Formula; Space group; Functional; Volume [Å³/atom]
magnesium cobalt nickel hydride (MgCoNi6H2); Fm-3m; r2SCAN; 9